Calculated properties

Calculations on a self-trapped electron in natrotantite (Na2Ta4O11) with DFT-r2SCAN yield a polaron binding energy of 0.21 eV, a level depth from the CBM (E_CBM − E) of 0.93 eV and a distortion energy E_dist of 0.72 eV.
With DFT-r2SCAN, we obtain for a self-trapped electron in Cu1 In1 S4 Si1 [#82] (remark: no self-trapped carrier was found) a polaron binding energy of 0.00 eV.